Computed values

With LAK on r2SCAN geometries, we obtain for an In atom (neighbours O at 2.06, 2.09, 2.11, 2.13 and 2.21 Å; nearest metal Ga at 3.13 Å; 2.48 Å from the defect) at an O vacancy (charge +2; the missing O was bonded to 3 In and 1 Ga; nearest metals Ga at 2.1 Å, In at 2.5 Å, In at 2.5 Å, In at 2.6 Å and Zn at 2.8 Å) in amorphous In-Ga-Zn oxide (In:Ga:Zn = 4:1:1) (remark: such values missed their lab check, which had only other elements; a learned potential made the glass) a ¹¹⁵In nuclear quadrupole coupling constant (C_Q) of 140 MHz and an asymmetry parameter η of the electric field gradient tensor of 0.45. With DD-PBE0, we obtain for interstitial H in amorphous In-Ga oxide (In:Ga = 1:2) (180-atom sample no. 2, Fermi level at the conduction band minimum, against ½H2) (remark: a learned potential made the glass; not checked against measurements) a formation energy at the most stable site in charge state +1 of -0.36 eV, a lowest formation energy over sites at charge -1, considering only hydride configurations at -1 of 0.32 eV and a formation energy of a hydroxyl with two nearby trapped electrons at the most stable site in charge state -1 of -0.59 eV. With transition-state theory on r2SCAN-D4//PBE0-D3(BJ) with Lindemann falloff, we obtain for the gas-phase reaction CH2C(OH)CHCO → CH2CCCO + H2O (remark: the same calculation in ωB97M-V missed its lab check on main-group rates) a log10 of the rate coefficient in s⁻¹ at 300 °C with N2 as bath gas at 100 Pa of -8.6. With rev-vdW-DF2, we obtain for Cl adatom on the Rh(111) surface with an initial Cl areal density of 7.0 nm⁻² (1.01 nm² cell) a minimum adsorbate–surface Cl–Rh distance of 2.38 Å. Calculations on gaseous SeHI (name: hydridoiodoselenium) with ωB97M-V//ωB97X-D3(BJ) (remark: not checked against measurements) yield an IE_v of 8.96 eV, an adiabatic ionization energy of 8.93 eV and an adiabatic electron affinity of 1.92 eV. With HSE06, we obtain for N_O in α-Al2O3 (charge 0, spin 1/2, about C2 symmetry, nucleus: O with 4 Al at 1.86 to 1.97 Å, 2.87 Å from the atom with the most spin, mean of 2 alike) a p-orbital spin population in the atom's PAW sphere of 0.010 electrons. Calculations on an H atom (neighbours Zn at 1.75 Å (which has 3 O), Zn at 1.89 Å (3 O); nearest O at 2.49 and 2.60 Å; H at 1.96 Å) with the most spin in its sphere at an O vacancy holding two H (charge +1; as two H on metals; the missing O was bonded to 4 Zn; nearest metals Zn at 1.8 Å, Zn at 1.9 Å, Zn at 1.9 Å, Zn at 2.1 Å and Ga at 3.5 Å) in amorphous In-Ga-Zn oxide (In:Ga:Zn = 5:1:6) with LAK on r2SCAN geometries (remark: a learned potential made the glass; the structure isn't a minimum in HSE06; this form is never the stable one in HSE06) yield a local s spin magnetization inside the PAW sphere of 0.177 electrons. With r2SCAN+rVV10, we obtain for wurtzite AlN with Si on 6.25% of the cation sites and compensating vacancies on 2.08% of the cation sites ((0001) film at -1% biaxial strain, one quasi-random Al44Si3N48 cell, single domain) (remark: this method missed its lab check) an out-of-plane d33,f of a substrate-clamped film of 3.33 pm/V. Calculations on the reaction [I]* + Hf(NMe2)4 → NMe2* + [I]Hf(NMe2)3 (Hf(NMe2)4 = tetrakis(dimethylamido)hafnium) at a full inhibitor layer of iodoethane (bound by EtI → C2H5* + I*; 1.7 per nm²), less one molecule per cell, on amorphous HfO2 with 6.7 OH/nm² (1.19 nm² cell, gas at 10 Pa) with transition-state theory on HSE06-D3(BJ)//r2SCAN+rVV10 (remark: not checked against measurements; from a constrained structure, not a true saddle; in the adsorbed product the ligand only bridges to the surface; one patch of a glass that a learned potential made; other bonds change too; the constraint may raise the top; the separated products may be too high; with estimated vibrations) yield a log10 of the net turnover frequency in s⁻¹ at 150 °C, neglecting competing reactions of -4.2, a log10 of the net turnover frequency in s⁻¹ at 250 °C, neglecting competing reactions of -3.6 and a log10 of the net turnover frequency in s⁻¹ at 350 °C, neglecting competing reactions of -3.9. Calculations on an O atom (in C4CoO4; bonded to C; O-C 1.18 Å) of reacted Co2(CO)8 (split into 2 × C4CoO4 (on Co and Si)) on pristine CoSi2(111) terminated by a complete Si–Co–Si triple layer (coverage 0.91 per nm²) with RPBE ΔSCF on r2SCAN+rVV10 geometries (remark: not checked against measurements; other products may be lower) yield a ΔEB(O 1s) vs. the mean for inequivalent C-bound O in Co2(CO)8(g) after adding the work function Φ of the adsorbate-free surface of -3.53 eV. With r2SCAN with HSE06 band edges, we obtain for P_O in cuprite (Cu2O) (remark: this method missed its lab check on levels) a zero-phonon line for hole capture in charge state -1 of 1.14 eV, a relaxation energy for hole capture in charge state -1 of 0.11 eV, an average phonon energy for hole capture in charge state -1 of 26 meV, a lower bound on the Huang–Rhys factor S for hole capture in charge state -1 of 4.3, a classical activation barrier to radiationless hole capture at a centre of charge -1 of 2.32 eV and a PL band width W(300 K) for hole capture by the -1 state of 0.19 eV. With rev-vdW-DF2, we obtain for Y on N's site in free-standing monolayer h-BN (remark: the same atoms are lower as another defect; the conduction band edge is a weakly bound state; such values missed their lab check) a charge-state transition level (1+/0) under the CBM of 2.98 eV. Calculations on the reaction [C3H8N]* + Hf(NMe2)4 → NMe2* + [C3H8N]Hf(NMe2)3* (Hf(NMe2)4 = tetrakis(dimethylamido)hafnium) at a full inhibitor layer of trimethylamine (bound by NMe3 → C3H8N* + ½ H2; 3.2 per nm²), less one molecule per cell, on bare Ru(0001) (1.57 nm² cell) with optB88-vdW//r2SCAN+rVV10 (remark: not checked against measurements; from a constrained structure, not a true saddle) yield a transition-state energy relative to the separated reactants of -0.05 eV and an energy barrier with respect to the adsorbed state of 1.13 eV. With r²SCAN, we obtain for an In atom (bonded to 6 O; 3.07 Å from the defect) at interstitial H (charge -1; as H on metal; nearest metals Zn at 1.6 Å, Zn at 1.9 Å, Zn at 2.8 Å, Zn at 3.0 Å and In at 3.1 Å) in non-crystalline In–Ga–Zn oxide with [In]:[Ga]:[Zn] = 2:1:3 (remark: such values missed their lab check, which had only other elements; a learned potential made the glass; the structure isn't a minimum in HSE06; usually not the lowest form at this charge) a ¹¹⁵In nuclear quadrupole coupling constant (C_Q) of -239 MHz and an asymmetry parameter η of the electric field gradient tensor of 0.78. Calculations on a 6-atom Al cluster on TiN(111) terminated by a complete NH layer at the positions of the next N layer (lowest form found, unreacted with the surface) with r2SCAN+rVV10 (remark: this method missed its lab check; an idealized termination) yield a per-atom dissociation energy of the supported cluster into isolated adatoms of -0.34 eV, an energy to remove one atom from the cluster as an isolated adatom of -0.71 eV, an energy per atom above the bulk-metal reference of 0.52 eV, a binding energy per atom relative to free atoms (positive = bound) of 3.22 eV, an energy required to break up into separate 4- and 2-atom clusters on the surface of -0.93 eV and an energy required to break up into separate 3- and 3-atom clusters on the surface of -0.42 eV. Calculations on IrF(ads) → Ir(ads) + F(ads) on H-covered Ir(211) (5.5 H atoms/nm²) (1.09 nm² cell) with rev-vdW-DF2 yield a stretched Ir-F bond length in the TS geometry (bond breaking) of 2.87 Å, a rigid-slab imaginary frequency at the first-order saddle point, given as a positive number of 37 1/cm, a net Bader charge of the adsorbate at the transition state of -0.54 e and a ZPE correction to Ea,fwd of -0.01 eV. With HSE06 on r2SCAN+rVV10 geometries, we obtain for non-polar orthorhombic (Pbcn) HfO2 with Ce on 6.25% of the cation sites, with the dopants filling adjacent cation planes in turn, normal to the polar phase's c axis (stress-free, Hf30Ce2O64 cell) (remark: not checked against measurements) a highest occupied energy level vs. that of the polar Pca2_1 polymorph, aligned on the anions of -0.35 eV and a conduction-band-minimum shift from the polar Pca21 phase's value, anion-aligned of -0.13 eV. With HSE06-D3(BJ)//r2SCAN+rVV10, we obtain for the reaction H* + H* → H2(g) (recombinative desorption; both atoms leave one Ge atom) with both atoms from the first of two neighbouring top atoms that aren't dimerised (GeH-H and GeH-H) on H-terminated Ge(001)-(2×1) under +1.5% biaxial strain (2.64 nm² cell) (remark: r2SCAN+rVV10 missed its lab check on barriers) a reaction barrier of 1.73 eV and a backward barrier from the adsorbed products of 0.76 eV. With r2SCAN + Boltzmann transport with a constant mean free path, we obtain for Y3WB7 (Cmcm) (r2SCAN structure, axes a < c < b) (remark: not checked against measurements) a transverse orbital magnetoresistance Δρ/ρ at Bλ = 100 T nm (averaged over three axes) of 7.1 %, a transverse orbital magnetoresistance Δρ/ρ at Bλ = 1000 T nm (averaged over three axes) of 190 %, a longitudinal orbital MR (three-axis average, field × mean free path = 100 T nm) of 3.5 % and a longitudinal orbital MR (three-axis average, field × mean free path = 1000 T nm) of 40 %. Calculations on Co (P6_3/mmc) (in compression along [0001], other stresses relaxed) with PBEsol yield a length of the most stretched Co–Co bond at 10% compressive strain of 2.539 Å, a length of the most stretched Co–Co bond at 12% compressive strain of 2.560 Å, a length of the most stretched Co–Co bond at 14% compressive strain of 2.591 Å, a length of the most stretched Co–Co bond at 16% compressive strain of 2.632 Å, a length of the most stretched Co–Co bond at 17% compressive strain of 2.657 Å and a length of the most stretched Co–Co bond at 18% compressive strain of 2.690 Å. With PW6B95-D3(BJ)//ωB97X-D3(BJ), we obtain for the gas-phase reaction WCl5 + SiH(NH2)3 → WHCl4 + SiCl(NH2)3 (second reactant: a molecular model of a hydride on nitride; surface modeled: silicon nitride) (remark: not checked against measurements; strong spin-orbit coupling is left out) a ΔHr(T = 298 K) of -26.8 kJ mol⁻¹. With ωB97M-V//ωB97X-D3(BJ), we obtain for the gas-phase ion-pair dissociation e⁻ + CoFCl2 → CoFCl⁺ + Cl⁻ + e⁻ (remark: not checked against measurements) a 0 K thermochemical limit for the reaction of 9.14 eV. Calculations on the reaction [SnCl(H2O)3]⁺ + Cl⁻ ⇌ [SnCl2(H2O)2] + H2O in aqueous solution with ωB97M-V/SMD//B3LYP-D4 with no outer waters (remark: this method missed its lab check; the method's mean absolute error on like measurements is 8.1 log units) yield a log₁₀ K_bind (25 °C) of 9.6 and a standard molar Gibbs energy of reaction at 25 °C of -54.6 kJ mol⁻¹. With r2SCAN ΔSCF on HSE06 geometries, we obtain for the mean line of the regular O atoms inside the amorphous Al2O3 in a stack of a-Al2O3/a-In3GaZn2O8 stack (remark: one small model of the interface; includes this model's interface dipole) an O 1s core-level binding energy referenced to the a-In3GaZn2O8 VBM (calibrated against one experimental line) of 529.58 eV.